Simulation summary

Crystal; Symmetry; Case; Theory; Remark; Result
InGaZnO4; P2/m; interstitial F next to interstitial F, Ga and Zn ordered in rows, charge 0, on the O site with 2 Ga at 1.89 to 1.90 Å and 2 Zn at 1.99 to 2.34 Å; r2SCAN; -; "Bader charge of one O atom 3.5 Å from the defect center -1.29 e; Bader charge of one O atom 3.9 Å from the defect center -1.30 e; Bader charge of one O atom 5.2 Å from the defect center -1.31 e"
TaC/o-Hf0.5Zr0.5O2/TaC stack in short circuit ((001)-oriented Pca2_1 film, C-terminated (111) electrodes); -; 8 cation planes thick, ordered alloy, rock-salt TaC strained to fit the film, single domain, polarization counted from cubic fluorite; PBEsol on r²SCAN+rVV10 geometries; "the same calculation in r2SCAN+rVV10 missed its lab check; an electrode reconstructed; an interface reacted; includes any change in the interface's bonding"; change in electron barrier height on polarisation reversal (pointing away from the electrode minus towards it) -0.18 eV
single gas-phase pair of neutral F and Ne atoms; -; lowest electronic state found, classical scattering by the repulsive part of the potential, Ne striking F at rest, by laboratory energy; scalar-relativistic r²SCAN; not checked against measurements; "nuclear stopping power per unit atomic number density at 206 eV 167 eV Å²; nuclear stopping power per unit atomic number density at 619 eV 266 eV Å²; nuclear stopping power per unit atomic number density at 2062 eV 394 eV Å²; nuclear stopping power per unit atomic number density at 6187 eV 441 eV Å²"
gaseous SeEt2⁺; -; doublet, cation of: diethylselenium; ωB97X-D3(BJ); -; ZPE 3.591 eV
CH2CHCCH* on NiSi(010) (Ni/Si termination, cell with b < a < c); -; -; detailed balance with unit sticking on r²SCAN+rVV10//rev-vdW-DF2; the same calculation in rev-vdW-DF2 missed its lab check on binding energies; "log10 of the rate constant for desorption in s⁻¹ at 200 °C -21.6; log10 of the rate constant for desorption in s⁻¹ at 300 °C -14.4; log10 of the rate constant for desorption in s⁻¹ at 400 °C -9.3"
bare Ir(111); -; "Hf atom (in C6H18HfN3; bonded to 3 N, and to 3 Ir of the surface) of the adsorbed product of the step Hf(NMe2)4 → Hf(NMe2)3* + NMe2*, coverage 0.98 per nm²"; RPBE ΔSCF on r²SCAN+rVV10 geometries; "not checked against measurements; the product may have lower forms; less sure for a transition metal in a compound"; core-level Hf 4f7/2 binding-energy shift (relative to Hf bonded to 4 N in gaseous Hf(NMe2)4, after adding the adsorbate-free surface's work function) 0.28 eV
reaction Ti(N(CH3)2)2Cl2* + H* → Ti(N(CH3)2)Cl2* + HN(CH3)2* on Si-terminated C54-TiSi2(111); -; -; optB88-vdW//rev-vdW-DF2; the same calculation in rev-vdW-DF2 missed its lab check; barrier height from the separately adsorbed reactants 1.30 eV
a-SiO2 surface with OH coverage of 4.1 nm⁻²; -; "etch step (*O)2SiF2 + HF(g) + MeOH(g) → (*O)SiF3 + *OH + CH3OH(g) (HF breaking the Si-O back bond, with MeOH as the proton's relay; once the site has reacted with 1 HF), at the Si that starts bonded to F at 1.57, F at 1.58, O at 1.60 and O at 1.61 Å, whose 1.61 Å bond breaks, 1.45 nm² cell"; HSE06-D3(BJ)//r²SCAN+rVV10; "r2SCAN+rVV10 missed its lab check on barriers; a higher saddle may lie on the way; one patch of a glass that a learned potential made; one site of one small amorphous model; the surface is metastable, as it has a lower form"; "activation barrier relative to the adsorbed reactants 0.61 eV; ΔE‡ measured from the separated reactants -0.93 eV; backward barrier from a reaction intermediate 0.24 eV; maximum energy increase from any state to any later state along the reaction path, counting desorption 0.98 eV"
cleavage of the Si–C bond in SiF3-CH3, a molecular model of low-k organosilicate glass, by the F⁻ ion in water; -; 2 further explicit waters, etchant at 1 mol/L, an alternative to the lowest path found, associative path; LC-ωPBE-D3(BJ)/SMD//B3LYP-D4; "this method missed its lab check; rough, as a constrained structure stands in for a saddle"; overall free-energy barrier ΔG‡ (25 °C, largest climb from the reactants or any earlier minimum) 129.7 kJ mol⁻¹
HBr adsorption complex on an isolated two-dimensional WSe2 single layer; -; coverage 0.66 per nm², intact; rev-vdW-DF2//r²SCAN+rVV10; not checked against measurements; adsorption energy (negative if bound) -0.18 eV
bare wurtzite ZnO(10-10); -; etch step CH2F2(g) → CH2F (on 1 O and 1 Zn) + F (on 1 Zn) (CH2F2 breaking its C-F bond), 1.34 nm² cell; r²SCAN+rVV10; -; "pre-reaction highest occupied energy level of the slab with respect to vacuum -5.91 eV; slab LUMO energy vs. vacuum before the reaction step -4.68 eV; Δμ⊥ per cell (initial surface → TS, outward positive) -0.13 e Å"
isolated slab with 8 metal-atom layers built from bulk ferroelectric Pca21 HfO2 in the (101) orientation; -; polar axis c, with 1 H2O taken up on each face per 36 Å² cell; r²SCAN+rVV10; "not checked against measurements; it may have no barrier to the lower form; only metastable"; "average bond length of 3-fold coordinated O at the positive polar surface 2.12 Å; average Bader charge of 3-fold coordinated O on the positive polar surface -1.31 e; average M–OH bond length for OH attached to 1 metal center at the P+ surface 2.01 Å; mean net charge from Bader analysis of OH with 1 cation neighbour on the polarisation's positive face -0.68 e; mean metal–OH distance for OH bonded to 2 metal atoms at the positive polar face 2.17 Å; ⟨q_Bader⟩ for OH coordinated by 2 cations on the positive polar face -0.69 e"